DFT results

formula & space group & method & result \\
\hline
YPdZn2 & Cmcm & DFT (r2SCAN) & real permittivity ε′ at 633 nm -9.0; ε$_2$ at 633 nm 14 \\
Gd$_4$O$_4$(BO$_3$)Cl & P2$_1$/c & DFT (r2SCAN) & magnetization M 0.00 μB/atom \\
Ta6WRh & I4/mmm & DFT (r2SCAN) & 5d-projected local density of states at the Fermi level per eV per tantalum atom 0.49; 5d-projected local density of states at the Fermi level per eV per tungsten atom 0.42; 4d-projected local density of states at the Fermi level per eV per rhodium atom 0.48 \\
TlScSnCl$_6$ & P312 & r2SCAN+rVV10 & DOS effective mass m$_d$* of the conduction band 13 m₀; effective DOS N$_c$ (T = 300 K) 1.1e+21 per cm³; energy distance from the lowest conduction band to the next 0.00 eV; effective mass of a hole (m*$_h$) 6.2 m₀; valence band DOS mass 5.4 m₀; N$_V$ (300 K) 3.2e+20 per cm³ \\
Tl$_2$Ba$_4$Cu$_2$HgO$_{10}$ & I4/mmm & r2SCAN+U & mean net atomic charge of Tl from Bader analysis 1.40 e; mean net atomic charge of Ba from Bader analysis 1.56 e; mean net atomic charge of Cu from Bader analysis 1.10 e; mean net atomic charge of Hg from Bader analysis 0.67 e; mean net atomic charge of O from Bader analysis -1.19 e \\
Gd$_3$Bi$_5$O$_{12}$ & I-43m & DFT (r2SCAN) & first-order pressure coefficient of the electronic gap -27.5 meV/GPa; calculated dE_g/d ln V 1.83 eV; calculated a$_V$ (lowest direct gap) 1.79 eV; d ln μ/d ln V of the magnetic moment μ 0.01; bulk modulus B 66.5 GPa \\
BaNi$_2$In & R-3m & DFT (r2SCAN) & Ni–In nearest-neighbor distance 2.57 Å; Ba–Ni nearest-neighbor distance 2.99 Å \\
RbAgTe & P6$_3$/mmc & r2SCAN+rVV10 & DOS effective mass m$_d$* of the conduction band 0.14 m₀; effective DOS N$_c$ (T = 300 K) 1.3e+18 per cm³; energy distance from the lowest conduction band to the next 0.50 eV; effective mass of a hole (m*$_h$) 0.37 m₀; valence band DOS mass 0.92 m₀; N$_V$ (300 K) 2.2e+19 per cm³ \\
Ba$_2$In$_3$Ga$_5$ & P-4m2 & DFT (r2SCAN) & CIELAB lightness L* 81; CIE a* 1; CIELAB yellow-blue coordinate b* -2; CIE 1976 a,b chroma 3 \\
CaLaPd$_2$Ge$_4$ & Amm2 & DFT (r2SCAN) & ω$_p$ 4.63 eV; Fermi velocity v$_F$ (rms) 6.69 ×10⁵ m/s; ρ·λ 15.9 ×10⁻¹⁶ Ω m²; ω$_p$,min 2.79 eV; ω$_p$,max 5.64 eV; resistivity–mean free path product along the best axis 10.6 ×10⁻¹⁶ Ω m² \\
Sc$_2$Cu$_3$Ga & Fmmm & DFT (r2SCAN) & hyperbolic spectral bandwidth Δ(ħω) 0.00 eV; mean imaginary part of the interband dielectric function from 800 to 2500 nm 39 \\
Ti$_4$NSe$_5$ & C2/m & DFT (r2SCAN) & mean imaginary part of the interband dielectric function from 800 to 2500 nm 15 \\